The (10-1) surface of Ti6C5 [C2/m] was studied in r2SCAN meta-GGA, where its surface energy σ equals 2.02 J/m2. Na2BaCd4 [I4/mmm] was studied in r2SCAN meta-GGA, where its ρ equals 5.43 g/cm³, its formation energy ΔE_cp relative to the most competing phases equals -3 meV atom⁻¹, its energy of cohesion equals 1.44 eV/atom and its density of states at the Fermi level equals 0.42 per eV per atom. Within r2SCAN meta-GGA, PtInTaO6 [P4_2nm] is found to have a formation energy per atom of -1.90 eV/atom. Within r2SCAN meta-GGA, barium sulphite [R3m] (remark: without LO-TO splitting) is found to have a highest Γ-point phonon frequency of 935 cm⁻¹. DyBi2O4Cl [P4/mmm] was studied in HSE06 hybrid DFT (remark: 4f levels left out), where its calculated smallest direct gap equals 2.84 eV. Mg3Pt4In8 [Pm-3m] was studied in r2SCAN+rVV10, where its ρ equals 10.22 g/cm³, its formation energy ΔE_cp relative to the most competing phases equals 177 meV atom⁻¹, its energy of cohesion equals 3.78 eV/atom and its density of states at the Fermi level equals 0.21 per eV per atom. Ti2B2C [P6_3/mmc] was studied in r2SCAN meta-GGA, where its ρ equals 4.67 g/cm³, its formation energy ΔE_cp relative to the most competing phases equals 16 meV atom⁻¹, its energy of cohesion equals 6.92 eV/atom and its density of states at the Fermi level equals 0.11 per eV per atom. Pb2Te7O16 [C2] was studied in HSE06 hybrid DFT, where its net magnetization equals 0.00 μB/atom. Sr7LaTa6V2O24 [R32] (wavelength: 555, thickness: 200) was studied in r2SCAN, for the best-conducting or the mean polarisation, where its lowest plasmon energy (best-conducting or mean polarization) equals 0.70 eV. Within r2SCAN meta-GGA, the (110) surface of Ca6CSb2O [Fm-3m] (remark: may be polar) is found to have a surface energy σ of 1.38 J/m2. Zn2GeAsTe2I [Pm] (temperature: 300) was studied in Boltzmann equation in PET-MAD, on a structure that the potential relaxed and DFT didn't, where its mean LTC at 300 K (phonon Boltzmann equation, machine-learned force field) equals 4.27 W/(m K), its maximum directional lattice thermal conductivity κ_lat at T = 300 K (BTE with MLIP force constants) equals 5.92 W/(m K), its MLIP-BTE phonon thermal conductivity at 300 K, minimised over all directions equals 3.38 W/(m K), its MLIP-based Boltzmann-transport lattice thermal conductivity anisotropy (highest/lowest direction) at 300 K equals 1.75, its MLIP-BTE average κ_lat at 300 K with no isotope scattering equals 4.37 W/(m K) and its MLIP-BTE average phonon linewidth normalized by frequency at 300 K equals 1.00 %. Tm3S4 [C2/m] was studied in r2SCAN+rVV10, where its bulk modulus K equals 69 GPa.